Calculated properties

At the DFT (PBEsol) level, MgB₂C₂ [Cmce, no. 64] shows a shear modulus of 106 GPa and an elastic modulus (E) of 262 GPa. According to DFT (PBEsol), Ca₈PbCu₇F₃₂ [Cmmm, no. 65] has a shear modulus of 31 GPa and an elastic modulus (E) of 82 GPa. According to DFT (r2SCAN), GeMoO₅ [P4/n, no. 85] has a shear modulus of 39 GPa and an elastic modulus (E) of 90 GPa. According to DFT (r2SCAN), Sr₄UON₄ [I4/m, no. 87] has a shear modulus of 54 GPa and an elastic modulus (E) of 134 GPa. At the r2SCAN+U level, Li2HfWO6 [R3] shows a shear modulus of 89 GPa and an elastic modulus (E) of 217 GPa. According to DFT (r2SCAN), Y₄Se₅ [I4/m, no. 87] has a shear modulus of 40 GPa and an elastic modulus (E) of 100 GPa. At the r2SCAN+rVV10 level, CaLu₂ZrSeS₅ [P1, no. 1] shows a shear modulus of 31 GPa and an elastic modulus (E) of 81 GPa. According to DFT (r2SCAN), CoAl (cobalt aluminide) [P2₁3, no. 198] has a shear modulus of 94 GPa and an elastic modulus (E) of 231 GPa. In experiments on CoAl (B2, Pm-3m), the Young's modulus is 294 GPa. At the r2SCAN+rVV10 level, InGaTe2 [Pbca] shows a shear modulus of 15 GPa and an elastic modulus (E) of 37 GPa. According to r2SCAN+rVV10, Mg₂HfTiN₄ [P2/m, no. 10] has a shear modulus of 159 GPa and an elastic modulus (E) of 381 GPa. At the DFT (r2SCAN) level, TaCoNi₂ [Amm2, no. 38] shows a shear modulus of 110 GPa and an elastic modulus (E) of 284 GPa. At the r2SCAN+rVV10 level, AgHgTeI [P2₁2₁2₁, no. 19] shows a shear modulus of 7 GPa and an elastic modulus (E) of 19 GPa.